Computed values

When neutral Sr on the Ti site (SrTi) in antiferrodistortive SrTiO3 (40-atom simulation cell) is calculated with PBEsol, the total spin moment per cell is 2 Bohr magnetons and the largest atomic spin magnetic moment is 0.414 Bohr magnetons.
When a substitutional Ca impurity at the K site (CaK) in rhombohedral KAg2AlF6 (R-3) (1-in-4 replacement) is calculated with optB88-vdW (remark: doubtful), the total spin moment per cell is 0.336 Bohr magnetons and the largest atomic spin magnetic moment is 0.013 Bohr magnetons.
We ran PBEsol on a substitutional Sn impurity at the Al site (SnAl) in zinc-blende AlAs (1-in-16 replacement) (remark: doubtful: the moment doesn't fit the electron count, so bands are partly filled on this k-mesh) and found that its total spin moment per cell is 0.702 Bohr magnetons and its largest atomic spin magnetic moment is 0.095 Bohr magnetons.
When a neutral Y vacancy defect (VY) in orthorhombic SrYAgSTe2 (Cmcm) (36-atom simulation cell) is calculated with r2SCAN+D3(BJ)-ATM (remark: doubtful: the cell, or its vacuum, may be too small for this result), the total spin moment per cell is 0.000 Bohr magnetons and the largest atomic spin magnetic moment is 0.000 Bohr magnetons.
When neutral Be on the Li site (BeLi) in hexagonal LiBeAs (P6_3mc) (72-atom simulation cell) is calculated with r2SCAN, the total spin moment per cell is 1 Bohr magnetons and the largest atomic spin magnetic moment is 0.228 Bohr magnetons.
When C substituting for S in GeS2 (P42/nmc) (1 in 16) is calculated with r2SCAN, the total spin moment per cell is 2 Bohr magnetons and the largest atomic spin magnetic moment is 0.869 Bohr magnetons.
We ran TM on a neutral Co vacancy in LiZrCoGe (F-43m) (32-atom cell) and found that its total spin moment per cell is 1 Bohr magnetons and its largest atomic spin magnetic moment is 0.174 Bohr magnetons.
When neutral Mg on the Ag site (MgAg) in orthorhombic CsMgAgS2 (Cmme) (30-atom simulation cell) is calculated with r2SCAN+D3(BJ), the total spin moment per cell is 1 Bohr magnetons and the largest atomic spin magnetic moment is 0.146 Bohr magnetons.